Simulation summary

* bare Pd(111), surface Pd atom (bonded to H and 9 Pd; level with the adsorbate-free surface's top heavy atom; one of 4 alike) beside reacted H2 (split into 2 × H (on Pd)), coverage 0.95 per nm²: r2SCAN+rVV10 (remark: other products may be lower) bond length Pd-H 1.79 Å, shortest bond length Pd-Pd 2.72 Å, longest bond length Pd-Pd 2.81 Å